Q: What does r2SCAN+rVV10 give for N/Mo(100) with 7.6 N atoms nm⁻² adsorbed on the originally clean surface (0.79 nm² surface cell) (remark: from a provisional projection; r2SCAN+rVV10's magnetism here may be an artefact)?
A: The mean N-Mo ICOHP (added N bonded to 4 Mo) is -3.92 eV and the mean N-Mo bond order ICOBI (added N bonded to 4 Mo) is 0.59.